First-principles data

compound & functional & remark & k$_{terrace}$ per path for hopping (T = 25 °C) [s⁻¹] & k$_{terrace}$ per path for hopping (T = 100 °C) [s⁻¹] & k$_{terrace}$ per path for hopping (T = 250 °C) [s⁻¹] \\
\hline
single Rh adatom at an A-type step on Rh(111) with Zn in every other edge site & transition-state theory on r2SCAN+rVV10 with PBEsol's prefactor & this method missed its lab check on barriers; the slab's magnetism may be an artefact; the added element's arrangement is assumed; the prefactor is assumed, and may be tenfold off & 1.7e+09 & 8.4e+09 & 5.3e+10 \\